First-principles data

## t-ZrO$_{2}$, boron interstitial, chemical potentials referenced to the elemental phases
HSE06 hybrid DFT results
remark: a lower state may be missing; not checked against measurements
E$_{form}$ (E$_{F}$ at midgap): -1.82 eV
preferred defect charge q with the electron chemical potential at mid-gap: 3 e
ΔE$_{f}$(q = +3) with the Fermi energy at the VBM: -10.42 eV
ΔE$_{f}$(q = -1) with the Fermi energy at the VBM: 9.30 eV

## tetragonal BaTiO$_{3}$ (space group P4mm), substitutional sodium impurity at the titanium site, chemical potentials referenced to the elemental phases
rev-vdW-DF2 with HSE06 band edges results
remark: the perfect host is probably unstable at 0 K; not checked against measurements
E$_{form}$ (E$_{F}$ at midgap): 6.78 eV
preferred defect charge q with the electron chemical potential at mid-gap: -3 e

## wurtzite AlN (space group P63mc), Ge on Al's site, with the pure elements as reservoirs
HSE06 hybrid DFT results
remark: not checked against measurements
E$_{form}$ (E$_{F}$ at midgap): 2.92 eV
preferred defect charge q with the electron chemical potential at mid-gap: 1 e
ΔE$_{f}$(q = +1) with the Fermi energy at the VBM: 0.13 eV
ΔE$_{f}$(q = -1) with the Fermi energy at the VBM: 9.63 eV

## hexagonal La$_{2}$O$_{3}$ (space group P-3m1), substitutional carbon impurity at the lanthanum site, chemical potentials referenced to the elemental phases
HSE06 hybrid DFT results
remark: a hybrid suits this metal reservoir poorly; not checked against measurements
E$_{form}$ (E$_{F}$ at midgap): 6.78 eV
preferred defect charge q with the electron chemical potential at mid-gap: 1 e
ΔE$_{f}$(q = +1) with the Fermi energy at the VBM: 4.14 eV
ΔE$_{f}$(q = -1) with the Fermi energy at the VBM: 12.14 eV

## zinc-blende GaAs (space group F-43m), Y on Ga's site, with the pure elements as reservoirs
HSE06 hybrid DFT results
remark: a hybrid suits this metal reservoir poorly; not checked against measurements
E$_{form}$ (E$_{F}$ at midgap): -0.23 eV
preferred defect charge q with the electron chemical potential at mid-gap: 0.00 e
ΔE$_{f}$(q = 0) with the Fermi energy at the VBM: -0.23 eV

## GaAl7N8 (space group Cm), W on Ga's site, an ordered alloy, with the pure elements as reservoirs
r2SCAN with HSE06 band edges results
remark: not checked against measurements
E$_{form}$ (E$_{F}$ at midgap): 3.26 eV
preferred defect charge q with the electron chemical potential at mid-gap: 1 e

## Aurivillius-phase SrBi$_{2}$Ta$_{2}$O$_{9}$ (space group Cmc2$_{1}$), substitutional tin impurity at the bismuth site, chemical potentials referenced to the elemental phases
r2SCAN with HSE06 band edges results
remark: not checked against measurements
E$_{form}$ (E$_{F}$ at midgap): -0.14 eV
preferred defect charge q with the electron chemical potential at mid-gap: 1 e

## cubic SrTiO$_{3}$, substitutional arsenic impurity at the strontium site, chemical potentials referenced to the elemental phases
rev-vdW-DF2 with HSE06 band edges results
remark: not checked against measurements
E$_{form}$ (E$_{F}$ at midgap): 4.73 eV
preferred defect charge q with the electron chemical potential at mid-gap: 1 e

## Pb2ZrTiO6 (space group R3m), Al on Ti's site, with the pure elements as reservoirs
r2SCAN with HSE06 band edges results
remark: not checked against measurements
E$_{form}$ (E$_{F}$ at midgap): 1.46 eV
preferred defect charge q with the electron chemical potential at mid-gap: -1 e

## zinc-blende ZnSe (space group F-43m), interstitial W, with the pure elements as reservoirs
rev-vdW-DF2 with HSE06 band edges results
remark: a lower state may be missing; not checked against measurements
E$_{form}$ (E$_{F}$ at midgap): 5.32 eV
preferred defect charge q with the electron chemical potential at mid-gap: 2 e

## AlSb (space group F-43m), interstitial Na, with the pure elements as reservoirs
rev-vdW-DF2 with HSE06 band edges results
remark: a lower state may be missing; not checked against measurements
E$_{form}$ (E$_{F}$ at midgap): 0.41 eV
preferred defect charge q with the electron chemical potential at mid-gap: 1 e

## zinc-blende CdS, substitutional lanthanum impurity at the cadmium site, chemical potentials referenced to the elemental phases
HSE06 hybrid DFT results
remark: a hybrid suits this metal reservoir poorly; not checked against measurements
E$_{form}$ (E$_{F}$ at midgap): -3.38 eV
preferred defect charge q with the electron chemical potential at mid-gap: 1 e
ΔE$_{f}$(q = +1) with the Fermi energy at the VBM: -4.43 eV

## GaSb-I, substitutional tellurium impurity at the antimony site, chemical potentials referenced to the elemental phases
rev-vdW-DF2 with HSE06 band edges results
remark: an unsure finite-size correction; not checked against measurements
E$_{form}$ (E$_{F}$ at midgap): 0.08 eV
preferred defect charge q with the electron chemical potential at mid-gap: 1 e

## cubic CaF$_{2}$, hydrogen interstitial, chemical potentials referenced to the elemental phases
r2SCAN with HSE06 band edges results
remark: not checked against measurements
E$_{form}$ (E$_{F}$ at midgap): 1.14 eV
preferred defect charge q with the electron chemical potential at mid-gap: 1 e

## zinc-blende SiC, zinc interstitial, chemical potentials referenced to the elemental phases
rev-vdW-DF2 with HSE06 band edges results
remark: a lower state may be missing; not checked against measurements
E$_{form}$ (E$_{F}$ at midgap): 5.61 eV
preferred defect charge q with the electron chemical potential at mid-gap: 2 e

## FeSi-type RuSi, substitutional germanium impurity at the silicon site, chemical potentials referenced to the elemental phases
r2SCAN with HSE06 band edges results
remark: an unsure finite-size correction; not checked against measurements
E$_{form}$ (E$_{F}$ at midgap): 0.89 eV
preferred defect charge q with the electron chemical potential at mid-gap: 0.00 e

## B-Ta$_{2}$O$_{5}$ (space group C2/c), substitutional ruthenium impurity at the tantalum site, chemical potentials referenced to the elemental phases
r2SCAN with HSE06 band edges results
remark: not checked against measurements
E$_{form}$ (E$_{F}$ at midgap): 7.75 eV
preferred defect charge q with the electron chemical potential at mid-gap: 0.00 e

## ordered InAs$_{0.25}$P$_{0.75}$ (space group P-43m), substitutional chlorine impurity at the phosphorus site, chemically ordered alloy, elemental reservoirs (Δμ$_{i}$ = 0 for all species)
rev-vdW-DF2 with HSE06 band edges results
remark: not checked against measurements
E$_{form}$ (E$_{F}$ at midgap): -0.50 eV
preferred defect charge q with the electron chemical potential at mid-gap: 2 e

## cubic BP, substitutional iron impurity at the boron site, chemical potentials referenced to the elemental phases
rev-vdW-DF2 with HSE06 band edges results
remark: not checked against measurements
E$_{form}$ (E$_{F}$ at midgap): 2.81 eV
preferred defect charge q with the electron chemical potential at mid-gap: 0.00 e

## rhombohedral Sb2Te3 (space group R-3m), C on Sb's site, with the pure elements as reservoirs
rev-vdW-DF2 with HSE06 band edges results
remark: an unsure finite-size correction; not checked against measurements
E$_{form}$ (E$_{F}$ at midgap): 4.09 eV
preferred defect charge q with the electron chemical potential at mid-gap: -1 e

## 2H-MoSe$_{2}$, silicon interstitial, chemical potentials referenced to the elemental phases
HSE06 hybrid DFT results
remark: a lower state may be missing; not checked against measurements
E$_{form}$ (E$_{F}$ at midgap): 2.84 eV
preferred defect charge q with the electron chemical potential at mid-gap: 0.00 e
ΔE$_{f}$(q = +2) with the Fermi energy at the VBM: 2.16 eV
ΔE$_{f}$(q = 0) with the Fermi energy at the VBM: 2.84 eV
ΔE$_{f}$(q = -2) with the Fermi energy at the VBM: 5.33 eV

## α-Si$_{3}$N$_{4}$ (space group P31c), magnesium interstitial, chemical potentials referenced to the elemental phases
rev-vdW-DF2 with HSE06 band edges results
remark: a lower state may be missing; not checked against measurements
E$_{form}$ (E$_{F}$ at midgap): 1.32 eV
preferred defect charge q with the electron chemical potential at mid-gap: 2 e

## rhombohedral LiNbO$_{3}$ (space group R3c), substitutional hydrogen impurity at the oxygen site, chemical potentials referenced to the elemental phases
HSE06 hybrid DFT results
remark: not checked against measurements
E$_{form}$ (E$_{F}$ at midgap): 1.75 eV
preferred defect charge q with the electron chemical potential at mid-gap: 3 e
ΔE$_{f}$(q = +3) with the Fermi energy at the VBM: -6.09 eV
ΔE$_{f}$(q = +1) with the Fermi energy at the VBM: 0.40 eV
ΔE$_{f}$(q = 0) with the Fermi energy at the VBM: 4.78 eV

## β-Ga2O3 (space group C2/m), Sb on Ga's site, on the 4i site with 6 O neighbours at a mean 2.00 Å, with the pure elements as reservoirs
rev-vdW-DF2 with HSE06 band edges results
remark: not checked against measurements
E$_{form}$ (E$_{F}$ at midgap): 1.26 eV
preferred defect charge q with the electron chemical potential at mid-gap: 2 e

## ferroelectric LiTaO3 (space group R3c), interstitial Ru, with the pure elements as reservoirs
r2SCAN with HSE06 band edges results
remark: a lower state may be missing; not checked against measurements
E$_{form}$ (E$_{F}$ at midgap): 1.59 eV
preferred defect charge q with the electron chemical potential at mid-gap: 3 e

## HfSiO4 (space group I41/amd), interstitial W, with the pure elements as reservoirs
r2SCAN with HSE06 band edges results
remark: a lower state may be missing; not checked against measurements
E$_{form}$ (E$_{F}$ at midgap): 7.45 eV
preferred defect charge q with the electron chemical potential at mid-gap: 2 e

## molybdenite (MoS$_{2}$) (space group P6$_{3}$/mmc), substitutional iridium impurity at the molybdenum site, chemical potentials referenced to the elemental phases
r2SCAN+rVV10 with HSE06 band edges results
remark: not checked against measurements
E$_{form}$ (E$_{F}$ at midgap): 4.38 eV
preferred defect charge q with the electron chemical potential at mid-gap: 0.00 e

## ZnInGaO4 (space group R3m), interstitial Fe, with the pure elements as reservoirs
rev-vdW-DF2 with HSE06 band edges results
remark: a lower state may be missing; the guest may have taken a host atom's site; an unsure finite-size correction; not checked against measurements
E$_{form}$ (E$_{F}$ at midgap): 0.30 eV
preferred defect charge q with the electron chemical potential at mid-gap: 3 e

## zinc-blende InAs (space group F-43m), substitutional germanium impurity at the arsenic site, chemical potentials referenced to the elemental phases
r2SCAN+rVV10 with HSE06 band edges results
remark: not checked against measurements
E$_{form}$ (E$_{F}$ at midgap): 1.55 eV
preferred defect charge q with the electron chemical potential at mid-gap: -1 e

## cubic Y$_{2}$O$_{3}$, substitutional potassium impurity at the yttrium site, at the 8a Wyckoff position, CN = 6 (O), d$_{avg}$ = 2.28 Å, Δμ$_{i}$ = 0 for all exchanged species, referenced to the pure elements
r2SCAN with HSE06 band edges results
remark: not checked against measurements
E$_{form}$ (E$_{F}$ at midgap): 6.94 eV
preferred defect charge q with the electron chemical potential at mid-gap: -2 e

## HfZrO4 (space group Cmmm), Ga on Zr's site, with the pure elements as reservoirs
HSE06 hybrid DFT results
remark: a hybrid suits this metal reservoir poorly; not checked against measurements
E$_{form}$ (E$_{F}$ at midgap): 5.86 eV
preferred defect charge q with the electron chemical potential at mid-gap: -1 e
ΔE$_{f}$(q = +3) with the Fermi energy at the VBM: 4.89 eV
ΔE$_{f}$(q = -1) with the Fermi energy at the VBM: 8.52 eV

## α-quartz GeO$_{2}$ (space group P3$_{1}$21), substitutional aluminum impurity at the germanium site, chemical potentials referenced to the elemental phases
HSE06 hybrid DFT results
remark: not checked against measurements
E$_{form}$ (E$_{F}$ at midgap): -1.85 eV
preferred defect charge q with the electron chemical potential at mid-gap: -1 e
ΔE$_{f}$(q = 0) with the Fermi energy at the VBM: -0.49 eV
ΔE$_{f}$(q = -1) with the Fermi energy at the VBM: 1.08 eV